1. O1 Zn1, rhodium incorporated on the zinc sublattice (Rh_Zn), uncharged, 3 unpaired e⁻: PBEsol on-site force constant of Rh along the softest direction 7.4 eV/Å², on-site IFC of Rh (intermediate axis) 7.5 eV/Å², on-site IFC of Rh (stiffest axis) 7.5 eV/Å²